Simulation summary

IrWSb4C6O6F26 [P1] / r2SCAN+rVV10 (remark: the magnetic order is undecided) / net magnetic moment μ 0.02 μB per atom
Mg16Sn15SiP32 [I-4] / r2SCANh / volume per atom 24.6 Å^3/atom
Sc5HfN4 (11-2) [C2/m] / r2SCAN / work function Φ 2.62 eV
V2FeSi (122) [Ama2] / r2SCAN / specific surface energy 2.56 J/m2
MoTe7S8O32 [P1] / HSE06 / theoretical band gap Eg 2.43 eV
Zr2TaC2 [C2/c] / r2SCAN / average vacancy-set energy 3.39 eV
ZrTi2Ga4 [I4/mmm] / r2SCAN / shear modulus μ 77 GPa / Young's modulus of elasticity 191 GPa
Er6CoTe2 [Amm2] / PBEsol / density 9.98 g/cm^3 / energy relative to competing phases -15 meV/atom / total density of states (TDOS) at EF 1.05 per eV per atom